When Al5Co (P-3m1) is calculated with PET-OMat-S (machine-learned potential), the shear modulus (VRH average) is 33.32 GPa, the VRH-averaged elastic modulus E is 89.34 GPa, the c11 is 143.3 GPa, the c12 is 71.88 GPa, the c13 is 66.23 GPa and the c33 is 145.9 GPa. We ran PBEsol on Ag2Au6GeSb (C2) and found that its atomic volume is 17.7 A^3/atom. We ran r2SCAN+rVV10 on AuAgS2 (C2/m) (+2.25% biaxial strain in the (010) plane) and found that its reflectance R at λ = 589 nm is 41.63 %, its optical constant n at 589 nm is 3.016, its extinction coefficient k at 589 nm is 2.131, its optical constant n at 193 nm is 1.823 and its extinction coefficient k at 193 nm is 2.042. We ran BEEF-vdW on NiCo3Ge4 (Pm) (remark: doubtful: it includes the strain energy of another functional's geometry) and found that its ΔEf is -0.17 eV atom⁻¹. We ran r2SCAN on Au3Pt4Cr (I4/mmm) (on the lattice of CrPt4Cu3) and found that its average DOS within approximately ±0.2 eV of the Fermi level is 0.511 states/eV per atom, its spin polarization ratio near the Fermi energy is 31.80 % and its maximum site-projected spin moment is 2.901 Bohr magnetons. When Pt2Nb2S7Te (Pm) is calculated with r2SCAN+D3(BJ), the mass per unit volume is 6.061 g/cm³, the ⟨dNN⟩ is 2.443 Å, the unit cell dimension a is 6.079 Å, the unit cell dimension b is 3.470 Å, the c-axis length is 12.23 Å and the β angle of the conventional unit cell is 99.77 °. We ran r2SCAN on Y3SiN (Cmcm) (-0.5% biaxial strain in the (001) plane) and found that its average DOS within approximately ±0.2 eV of the Fermi level is 0.816 states/eV per atom, its energy relative to the unstrained structure is 0.594 meV/atom and its average in-plane normal stress (+ tensile, − compressive) is -0.856 GPa. We ran LDA (VWN) on TaTe2 (Pa-3) and found that its average DOS within approximately ±0.4 eV of the Fermi level is 1.253 states/eV per atom. We ran SevenNet-l3i5 (machine-learned potential) on Gd2HgPtAl8Ge4 (C2/m) and found that its shear modulus (VRH average) is 19.27 GPa, its VRH-averaged elastic modulus E is 53.59 GPa, its ν_VRH is 0.391, its polycrystalline longitudinal sound velocity is 4.172 km/s, its transverse sound velocity vt of the polycrystalline aggregate is 1.766 km/s and its Debye temperature from elastic wave velocities is 217.4 K. When Sn6Ge7Pb3 (Pm) (at 2 GPa) is calculated with r2SCAN, the unit cell dimension a is 7.542 Å, the unit cell dimension b is 4.337 Å, the c-axis length is 14.46 Å, the mass per unit volume is 6.467 g/cm³, the ⟨dNN⟩ is 2.613 Å and the shortest Sn–X distance (X in the first shell) is 2.588 Å. When InHgTeI (P3m1) (-0.8% biaxial strain in the (0001) plane) is calculated with HSE06+D3, the ε⊥ (normal to the (0001) plane) is 0.714 %. When Ti3Co3RuAl (C2221) (+4.5% shear strain between [100] and [010]) is calculated with PBEsol, the average DOS within approximately ±0.4 eV of the Fermi level is 0.792 states/eV per atom, the spin polarization ratio near the Fermi energy is 19.48 %, the maximum site-projected spin moment is 0.689 Bohr magnetons, the energy relative to the unstrained structure is 7.644 meV/atom and the shear stress σs is 4.235 GPa.